Crystal	Symmetry	Case	Functional	Remark	Result
CuCa$_{4}$Se$_{5}$	Immm, No. 71	-	DFT-r2SCAN	-	density of states within about 0.4 eV of the Fermi energy 0.412 states/eV per atom
SnFe$_{3}$	-	(10$\bar{1}$0) slab, about 9 Å thick, with Ga for the outermost Sn	PBEsol+DMFT	-	largest screened d-shell local moment in the paramagnetic phase 2.328 Bohr magnetons; maximum instantaneous local moment of a d shell 2.633 Bohr magnetons
Ag3AuSe2	I4132	Bi substituting for Se, 1 in 8	PET-OMAD-S (machine-learned potential)	-	energy of substitution 0.90 eV
TiNb3Si2	Fmm2	-	PET-OMat-S (machine-learned potential)	-	polycrystalline shear wave velocity 3.710 km s⁻¹; Debye temperature (elastic) 485.0 K
CuRh$_{2}$	P$\bar{3}$m1, No. 164	neutral Cu vacancy (VCu), 27-atom cell	r2SCAN+D3(BJ)	-	density of states within about 0.4 eV of the Fermi energy 1.184 states/eV per atom
Cu$_{5}$Zr	P6/mmm, No. 191	Hf incorporated on the Zr sublattice (HfZr), 1 in 6	PET-MAD-S 1.6 (machine-learned potential)	-	energy of substitution 0.15 eV
W$_{3}$HfN$_{2}$	P4mm, No. 99	C incorporated on the N sublattice (CN) (next to 4 Hf and 2 W), 1 in 8	DFT-r2SCAN	-	energy of substitution 1.84 eV
Ti5Se4	I4/m	Mg substituting for Ti (12-fold site), 1 in 15	DFT-PBEsol	-	density of states within about 0.4 eV of the Fermi energy 0.718 states/eV per atom
Ca3LaSn12	P4/mmm	neutral Sn vacancy (site 3 of 5), 32-atom cell, from the pure elements	DFT-PBEsol	-	formation enthalpy 0.96 eV
AlInZnO$_{4}$	Cmcm, No. 63	neutral O vacancy (VO) (next to 1 Al, 1 In and 1 Zn), 28-atom cell	GW (G₀W₀@r2SCAN)	-	calculated widest band gap in the vicinity of the Fermi level 3.295 eV; calculated occupied-unoccupied gap 3.295 eV
open-framework Si (Si24)	-	substitutional Re (ReSi) (site 2 of 3), 1 in 36	MS-B86bl	-	total magnetic moment per cell 0.996 Bohr magnetons; largest local spin magnetic moment μ$_{spin}$ 0.729 Bohr magnetons
Ti$_{4}$C$_{2}$GeSn	P$\bar{6}$m2, No. 187	-	vdW-DF	-	density of states within about 0.2 eV of the Fermi energy 0.436 states/eV per atom
Mn$_{4}$YSi$_{2}$ (110)	Cmmm, No. 65	14.7 Å film	r2SCAN-L	doubtful: it includes the strain energy of another functional's geometry	surface formation energy 2.45 J/m²
AuSc$_{4}$Se$_{3}$	P2/c, No. 13	neutral H interstitial (H$_\text{i}$), 32-atom cell	DFT-r2SCAN	-	max. displacement of host atoms 0.142 angstrom
MnCrV$_{2}$	Fm$\bar{3}$m, No. 225	neutral vanadium antisite on the Cr site, 32-atom cell	DFT-PBEsol	-	density of states within about 0.4 eV of the Fermi energy 0.663 states/eV per atom
PdNiPt$_{2}$Ge$_{2}$	P$\bar{4}$m2, No. 115	-	MGGAC	-	density of states within about 0.4 eV of the Fermi energy 0.220 states/eV per atom